Calculated properties

compound; case; method; remark; result
amorphous InGaZnO_x (In/Ga/Zn molar ratio 1/2/1); "H atom (neighbours Zn at 1.78 Å (which has 4 O); nearest O at 2.42 and 2.43 Å) with the most spin in its sphere at interstitial H (charge 0; as H on metal; nearest metals Zn at 1.8 Å, Ga at 2.5 Å, Ga at 2.9 Å, Ga at 3.0 Å and Ga at 3.1 Å)"; r2SCAN meta-GGA; "a learned potential made the glass; this form is never the stable one in HSE06"; "isotropic ¹H HFCC 1121 MHz; principal hyperfine parameter Aii of ¹H (smallest in magnitude) 1119 MHz; intermediate-magnitude principal value of the ¹H hyperfine tensor 1120 MHz; largest-magnitude principal value of the ¹H hyperfine tensor 1126 MHz"
amorphous InGaZnO_x (In/Ga/Zn molar ratio 3/2/1); "H atom (neighbours Ga at 1.76 Å (which has 2 O), In at 2.00 Å (5 O), In at 2.35 Å (5 O); nearest O at 2.55 and 2.72 Å) at an O vacancy holding one H (charge 0; as H on metal; the missing O was bonded to 2 In and 1 Ga; nearest metals Ga at 1.9 Å, In at 2.0 Å, In at 2.3 Å, Ga at 3.3 Å and Zn at 3.4 Å)"; r2SCAN meta-GGA; "not checked against measurements; a learned potential made the glass; it may ionize in a larger cell; this form is never the stable one in HSE06"; "isotropic ¹H HFCC 85.4 MHz; principal hyperfine parameter Aii of ¹H (smallest in magnitude) 80.3 MHz; intermediate-magnitude principal value of the ¹H hyperfine tensor 81.1 MHz; largest-magnitude principal value of the ¹H hyperfine tensor 94.8 MHz"
amorphous In-Ga-Zn oxide (In:Ga:Zn = 2:1:1); "H atom (neighbours In at 1.95 Å (which has 4 O), In at 2.03 Å (6 O); nearest O at 2.60 and 2.66 Å) at an O vacancy holding one H (charge 0; as H on metal; the missing O was bonded to 3 In and 1 Zn; nearest metals In at 1.8 Å, Zn at 2.1 Å, In at 2.2 Å, In at 2.4 Å and Ga at 3.3 Å)"; LAK on r2SCAN geometries; "not checked against measurements; a learned potential made the glass; it may ionize in a larger cell; this form is never the stable one in HSE06"; "isotropic ¹H HFCC 215 MHz; principal hyperfine parameter Aii of ¹H (smallest in magnitude) 213 MHz; intermediate-magnitude principal value of the ¹H hyperfine tensor 214 MHz; largest-magnitude principal value of the ¹H hyperfine tensor 217 MHz"
glassy InGaZnO₄; "H atom (neighbours Zn at 1.78 Å (which has 4 O), Zn at 1.84 Å (4 O); nearest O at 2.36 and 2.58 Å) with the most spin in its sphere at an O vacancy holding two H (charge +1; as two H on metals; the missing O was bonded to 2 In, 1 Ga and 1 Zn; nearest metals Ga at 2.1 Å, In at 2.2 Å, Zn at 2.3 Å, In at 2.5 Å and Zn at 3.2 Å)"; LAK on r2SCAN geometries; "a learned potential made the glass; the structure isn't a minimum in HSE06; this form is never the stable one in HSE06"; "isotropic ¹H HFCC 718 MHz; principal hyperfine parameter Aii of ¹H (smallest in magnitude) 717 MHz; intermediate-magnitude principal value of the ¹H hyperfine tensor 719 MHz; largest-magnitude principal value of the ¹H hyperfine tensor 719 MHz"
amorphous Ga2O3; "H atom (neighbours Ga at 1.65 Å (which has 5 O), Ga at 1.81 Å (3 O); nearest O at 2.45 and 2.54 Å) at an O vacancy holding one H (charge 0; as H on metal; the missing O was bonded to 3 Ga; nearest metals Ga at 1.7 Å, Ga at 1.8 Å, Ga at 1.9 Å, Ga at 3.3 Å and Ga at 3.3 Å)"; LAK on r2SCAN geometries; "not checked against measurements; a learned potential made the glass; this form is never the stable one in HSE06"; "isotropic ¹H HFCC 91 MHz; principal hyperfine parameter Aii of ¹H (smallest in magnitude) 82.0 MHz; intermediate-magnitude principal value of the ¹H hyperfine tensor 86.0 MHz; largest-magnitude principal value of the ¹H hyperfine tensor 104 MHz"
amorphous InGaZnO_x (In/Ga/Zn molar ratio 1/4/1); "H atom (neighbours Ga at 2.20 Å (which has 3 O); nearest O at 2.68 and 2.76 Å; H at 0.771 Å) at an O vacancy holding two H (charge +1; as H2; the missing O was bonded to 3 Ga; nearest metals Ga at 1.9 Å, Ga at 2.4 Å, Ga at 2.8 Å, Ga at 3.0 Å and Ga at 3.2 Å)"; LAK on r2SCAN geometries; "not checked against measurements; a learned potential made the glass; this form is never the stable one in HSE06"; "isotropic ¹H HFCC -54 MHz; principal hyperfine parameter Aii of ¹H (smallest in magnitude) -6.0 MHz; intermediate-magnitude principal value of the ¹H hyperfine tensor -77.7 MHz; largest-magnitude principal value of the ¹H hyperfine tensor -78.3 MHz"
amorphous In-Ga oxide (In:Ga = 1:5); "H atom (neighbours Ga at 1.75 Å (which has 3 O); nearest O at 2.58 and 2.80 Å; H at 0.936 Å) at an O vacancy holding two H (charge +1; as H2; the missing O was bonded to 1 In and 2 Ga; nearest metals Ga at 1.9 Å, Ga at 2.2 Å, In at 2.4 Å, Ga at 3.3 Å and Ga at 3.6 Å)"; r2SCAN meta-GGA; "not checked against measurements; a learned potential made the glass; this form is never the stable one in HSE06"; "isotropic ¹H HFCC 177 MHz; principal hyperfine parameter Aii of ¹H (smallest in magnitude) 158 MHz; intermediate-magnitude principal value of the ¹H hyperfine tensor 158 MHz; largest-magnitude principal value of the ¹H hyperfine tensor 216 MHz"
amorphous InGaZnO_x (In/Ga/Zn molar ratio 1/1/2); "H atom (neighbours Zn at 1.67 Å (which has 4 O), Zn at 1.71 Å (4 O); nearest O at 2.35 and 2.45 Å) at interstitial H (charge 0; as H on metal; nearest metals Zn at 1.7 Å, Zn at 1.7 Å, Ga at 2.7 Å, Zn at 3.1 Å and In at 3.2 Å)"; HSE06 on r2SCAN geometries; "a learned potential made the glass; the structure isn't a minimum in HSE06; this form is never the stable one in HSE06"; "isotropic ¹H HFCC 679 MHz; principal hyperfine parameter Aii of ¹H (smallest in magnitude) 678 MHz; intermediate-magnitude principal value of the ¹H hyperfine tensor 679 MHz; largest-magnitude principal value of the ¹H hyperfine tensor 680 MHz"
amorphous In-Ga oxide (In:Ga = 1:1); "H atom (neighbours In at 1.95 Å (which has 5 O); nearest O at 2.05 and 2.26 Å) with the most spin in its sphere at interstitial H (charge 0; as H on metal; nearest metals In at 1.9 Å, Ga at 2.3 Å, In at 2.5 Å, Ga at 2.9 Å and In at 3.1 Å)"; LAK on r2SCAN geometries; "a learned potential made the glass; the structure isn't a minimum in HSE06; this form is never the stable one in HSE06"; "isotropic ¹H HFCC 953 MHz; principal hyperfine parameter Aii of ¹H (smallest in magnitude) 947 MHz; intermediate-magnitude principal value of the ¹H hyperfine tensor 953 MHz; largest-magnitude principal value of the ¹H hyperfine tensor 959 MHz"
glassy In₂O₃; "H atom (neighbours In at 1.80 Å (which has 4 O); nearest O at 2.85 and 2.94 Å) at an O vacancy holding one H (charge 0; as H on metal; the missing O was bonded to 3 In; nearest metals In at 2.1 Å, In at 2.5 Å, In at 2.5 Å, In at 3.3 Å and In at 3.6 Å)"; r2SCAN meta-GGA; "not checked against measurements; a learned potential made the glass; it may ionize in a larger cell; this form is never the stable one in HSE06"; "isotropic ¹H HFCC 35.1 MHz; principal hyperfine parameter Aii of ¹H (smallest in magnitude) 30.4 MHz; intermediate-magnitude principal value of the ¹H hyperfine tensor 30.8 MHz; largest-magnitude principal value of the ¹H hyperfine tensor 44.0 MHz"
amorphous In-Ga-Zn oxide (In:Ga:Zn = 2:1:3); "H atom (neighbours Zn at 1.61 Å (which has 3 O), Zn at 1.74 Å (4 O), Zn at 1.88 Å (4 O); nearest O at 2.17 and 2.47 Å) at interstitial H (charge 0; as H on metal; nearest metals Zn at 1.6 Å, Zn at 1.7 Å, Zn at 1.9 Å, Zn at 3.2 Å and Zn at 3.2 Å)"; r2SCAN meta-GGA; "a learned potential made the glass; the structure isn't a minimum in HSE06; this form is never the stable one in HSE06"; "isotropic ¹H HFCC 437 MHz; principal hyperfine parameter Aii of ¹H (smallest in magnitude) 435 MHz; intermediate-magnitude principal value of the ¹H hyperfine tensor 435 MHz; largest-magnitude principal value of the ¹H hyperfine tensor 440 MHz"
amorphous Ga-Zn-O with Ga:Zn = 5:1; "H atom (neighbours Ga at 1.55 Å (which has 3 O), Ga at 2.18 Å (3 O); nearest O at 2.46 and 2.74 Å) at an O vacancy holding one H (charge 0; as H on metal; the missing O was bonded to 3 Ga; nearest metals Ga at 1.7 Å, Ga at 1.8 Å, Ga at 2.0 Å, Ga at 3.2 Å and Ga at 3.5 Å)"; LAK on r2SCAN geometries; "not checked against measurements; a learned potential made the glass; this form is never the stable one in HSE06"; "isotropic ¹H HFCC 114 MHz; principal hyperfine parameter Aii of ¹H (smallest in magnitude) 107 MHz; intermediate-magnitude principal value of the ¹H hyperfine tensor 109 MHz; largest-magnitude principal value of the ¹H hyperfine tensor 125 MHz"
amorphous Ga-Zn-O with Ga:Zn = 2:1; "H that isn't a hydroxyl's at interstitial H (charge 0; with a neutral H atom or a hole on O)"; LAK on r2SCAN geometries; "a learned potential made the glass; such forms are almost never the stable ones; some sites aren't minima in HSE06"; "mean ¹H A_iso over 4 sites 799 MHz; lowest ¹H A_iso among 4 sites 424 MHz; highest isotropic hyperfine constant a_iso of ¹H across 4 sites 953 MHz; 1σ spread in A_iso(¹H) across 4 sites 252 MHz"
amorphous In-Ga oxide (In:Ga = 2:1); "H atom (neighbours In at 1.88 Å (which has 5 O), In at 1.93 Å (5 O); nearest O at 2.80 and 2.83 Å) at an O vacancy holding one H (charge 0; as H on metal; the missing O was bonded to 2 In and 1 Ga; nearest metals In at 1.9 Å, In at 2.0 Å, Ga at 2.7 Å, In at 3.4 Å and In at 3.6 Å)"; r2SCAN meta-GGA; "not checked against measurements; a learned potential made the glass; it may ionize in a larger cell; this form is never the stable one in HSE06"; "isotropic ¹H HFCC 25 MHz; principal hyperfine parameter Aii of ¹H (smallest in magnitude) 22.6 MHz; intermediate-magnitude principal value of the ¹H hyperfine tensor 22.9 MHz; largest-magnitude principal value of the ¹H hyperfine tensor 29.6 MHz"
amorphous Ga-Zn-O with Ga:Zn = 1:5; "H atom (neighbours Ga at 1.57 Å (which has 3 O); nearest O at 2.62 and 2.78 Å) at an O vacancy holding one H (charge 0; as H on metal; the missing O was bonded to 1 Ga and 2 Zn; nearest metals Ga at 1.6 Å, Zn at 2.1 Å, Zn at 2.9 Å, Zn at 3.1 Å and Zn at 3.5 Å)"; r2SCAN meta-GGA; "not checked against measurements; a learned potential made the glass; this form is never the stable one in HSE06"; "isotropic ¹H HFCC 21.2 MHz; principal hyperfine parameter Aii of ¹H (smallest in magnitude) 18.7 MHz; intermediate-magnitude principal value of the ¹H hyperfine tensor 19.6 MHz; largest-magnitude principal value of the ¹H hyperfine tensor 25.4 MHz"
amorphous In-Zn-O with In:Zn = 1:2; "H atom (neighbours Zn at 1.62 Å (which has 3 O), Zn at 1.64 Å (3 O); nearest O at 2.60 and 2.81 Å) at an O vacancy holding one H (charge 0; as H on metal; the missing O was bonded to 3 Zn; nearest metals Zn at 1.6 Å, Zn at 1.7 Å, Zn at 2.8 Å, Zn at 3.1 Å and In at 3.2 Å)"; HSE06 on r2SCAN geometries; "not checked against measurements; a learned potential made the glass; this form is never the stable one in HSE06"; "isotropic ¹H HFCC 7.3 MHz; principal hyperfine parameter Aii of ¹H (smallest in magnitude) 5.6 MHz; intermediate-magnitude principal value of the ¹H hyperfine tensor 5.8 MHz; largest-magnitude principal value of the ¹H hyperfine tensor 10.5 MHz"
amorphous In-Zn-O with In:Zn = 1:1; "H atom (neighbours Zn at 1.77 Å (which has 4 O), In at 1.84 Å (4 O); nearest O at 2.38 and 2.39 Å) at an O vacancy holding one H (charge 0; as H on metal; the missing O was bonded to 2 In and 2 Zn; nearest metals In at 2.0 Å, Zn at 2.1 Å, In at 2.2 Å, Zn at 2.3 Å and Zn at 3.0 Å)"; r2SCAN meta-GGA; "not checked against measurements; a learned potential made the glass; it may ionize in a larger cell; this form is never the stable one in HSE06"; "isotropic ¹H HFCC 22.8 MHz; principal hyperfine parameter Aii of ¹H (smallest in magnitude) 21.9 MHz; intermediate-magnitude principal value of the ¹H hyperfine tensor 22.3 MHz; largest-magnitude principal value of the ¹H hyperfine tensor 24.2 MHz"
amorphous InGaZnO_x (In/Ga/Zn molar ratio 10/1/1); "H atom (neighbours In at 1.87 Å (which has 5 O), In at 2.14 Å (4 O); nearest O at 2.56 and 2.77 Å) at an O vacancy holding one H (charge 0; as H on metal; the missing O was bonded to 3 In; nearest metals In at 2.1 Å, In at 2.1 Å, In at 3.1 Å, In at 3.7 Å and Ga at 3.7 Å)"; LAK on r2SCAN geometries; "not checked against measurements; a learned potential made the glass; it may ionize in a larger cell; this form is never the stable one in HSE06"; "isotropic ¹H HFCC 10.5 MHz; principal hyperfine parameter Aii of ¹H (smallest in magnitude) 9.8 MHz; intermediate-magnitude principal value of the ¹H hyperfine tensor 10.1 MHz; largest-magnitude principal value of the ¹H hyperfine tensor 11.6 MHz"